When Al_Ga near the a-Al$_2$O$_3$/a-InGa$_3$Zn$_2$O$_8$ interface (at a depth of 2.1 Å in amorphous InGa$_3$Zn$_2$O$_8$ from interface 1) is calculated with r²SCAN (remark: one site in one model; shallow levels aren't counted), the charge state stable throughout the band gap of amorphous InGa$_3$Zn$_2$O$_8$ is 0.00 e.
We ran HSE on defect complex of Ge_Ga and H near the interface of amorphous HfO$_2$ on amorphous InGa$_3$Zn$_2$O$_8$ (at a depth of 3.3 Å in amorphous InGa$_3$Zn$_2$O$_8$ from interface 1) (remark: one site in one model; shallow levels aren't counted; includes a wider rearrangement of the stack) and found that its charge state stable throughout the band gap of amorphous InGa$_3$Zn$_2$O$_8$ is 2 e.